DFT-r2SCAN gives a largely disordered Al3Pb gate electrode on a-HfO2, with 7 interfacial O atoms per nm² (remark: a learned potential made the glass) a work function of the separated electrode of 4.467 eV.
r²SCAN+rVV10 gives a film of As(0001) [R-3m] on SrTiO3(100) [Pm-3m] (remark: this method failed a lab check: work of separation) a work of interfacial separation of 0.40 J/m^2.
r²SCAN+rVV10 predicts that R-3m LaCuO2(01-12) on C2/m HgCdO2(11-1) has a work of interfacial separation of 0.86 J/m^2, a shortest interatomic distance across the interface of 2.32 Å and an interface dipole (ID) of -0.14 eV.
DFT-r2SCAN gives an Os3W gate electrode on a-Al2O3 (remark: a learned potential made the glass) a work function of the separated electrode of 4.678 eV and an unrelaxed Wad of 2.053 J/m^2.
r²SCAN with HSE06 band edges gives a ZrCu5 contact to AlN(000-1) (remark: this method failed its lab check) an electron barrier height of 2.59 eV and a hole barrier height of 3.02 eV.
r²SCAN+rVV10 with HSE06 band edges predicts that 1L-InSe/1L-WSeS (remark: this method failed a lab check: barrier for holes) has a VBO (WSeS relative to InSe) of 0.541 eV.
HSE06 with r²SCAN's spin-orbit shift gives 1L-PtTeS/1L-PtSeTe (remark: unreliable, as it has next to no gap) a calculated Eg(PtSeTe) of 1.131 eV and a calculated Eg(PtTeS) of 1.230 eV.
r²SCAN with HSE06 band edges gives a crystalline W3Mo gate electrode on a-ZrO2, with 2 interfacial O atoms per nm² (remark: a learned potential made the glass; doubtful) a hole barrier height of 3.903 eV.
r²SCAN+rVV10 gives a film of Ag2BaGeS4(001) [I-42m] on BaZrN2(001) [P4/nmm] a work of interfacial separation of 0.60 J/m^2, a shortest interatomic distance across the interface of 2.09 Å and an interface dipole (ID) of 1.22 eV.
r²SCAN+rVV10 with HSE06 band edges predicts that Cu2SnS3(010) [Cc] on top of AlSb(110) [F-43m] has a VBO (Cu2SnS3 relative to AlSb) of 0.17 eV and a CBO (Cu2SnS3 relative to AlSb) of -0.78 eV.
r²SCAN+rVV10 with HSE06 band edges gives ZnIn2Se4(100) [I-4] on top of MgGeAs2(100) [I-42d] a VBO (ZnIn2Se4 relative to MgGeAs2) of -0.56 eV and a CBO (ZnIn2Se4 relative to MgGeAs2) of -0.26 eV.
r²SCAN+rVV10 with HSE06 band edges gives Sb2Se3(100) [Pnma] on top of SrBi2Ta2O9(100) [Cmc2_1] a VBO (Sb2Se3 relative to SrBi2Ta2O9) of 2.00 eV and a CBO (Sb2Se3 relative to SrBi2Ta2O9) of -0.40 eV.
r²SCAN+rVV10 gives a film of BeO(10-10) [P6_3mc] on RuO2(101) [P4_2/mnm] (remark: an idealized interface; this method failed its lab check) a frozen-ion A/C of the interface of 0.3 m²/F and an additional equivalent oxide thickness (EOT) with clamped ions of 0.1 Å.
DFT-r2SCAN gives crystalline Ru3Re on amorphous Al2O3 with 2 O/nm² between them (remark: a learned potential made the glass) a work function of the separated electrode of 5.229 eV and an unrelaxed Wad of 1.280 J/m^2.
r²SCAN+rVV10 predicts that Cr(110) on Al2SiO5(101) (andalusite structure) has an interfacial separation of 1.52 Å.
HSE06 + spin-orbit coupling predicts that the AlAs0.0625Sb0.9375/Al0.6875Ga0.3125Sb heterojunction, (001) orientation, at the in-plane lattice constant of AlAs0.0625Sb0.9375 has a CBO (Al0.6875Ga0.3125Sb relative to AlAs0.0625Sb0.9375) of 0.030 eV, a VBO (AlAs0.0625Sb0.9375 relative to Al0.6875Ga0.3125Sb) of -0.189 eV, a calculated Eg(AlAs0.0625Sb0.9375) of 1.524 eV and a calculated Eg(Al0.6875Ga0.3125Sb) of 1.365 eV.